Task: estimate the LAK result for Ag2In4AsPTe4 (space group C222, #21) (remark: doubtful: it includes the strain energy of another functional's geometry).
Answer: alloy formation enthalpy from the I-4m2 parent compounds AgIn2AsTe2 and AgIn2PTe2 -0.293 meV per atom